Relaxed structures from a DFT study of the gas-phase protolysis CuI + H2O2 → Cu(OOH) + HI

They can include metastable forms and fragments. Learned potentials proposed many of the starting structures.

The reactants' complex (1 Cu, 2 H, 1 I and 2 O atoms, singlet), relaxed in ωB97X-D3(BJ):
6
pbc="F F F"
Cu -0.623 0.083 -1.161
I -1.315 0.089 -3.425
O 1.212 -0.235 1.015
H 1.107 -1.033 1.562
O -0.157 0.115 0.788
H -0.223 0.982 1.221
